ScSbSeTe$_2$, isolated sheet, two layers, turned 180°, Te over Se
functional: vdW-DF2
remark: doubtful: the smearing may have much effect on the result
VBM depth below vacuum: 5.85 eV

InGaSe$_2$, isolated sheet, two layers, turned 180°, Se over Se
functional: PBE+D3(BJ)
remark: doubtful
VBM depth below vacuum: 5.84 eV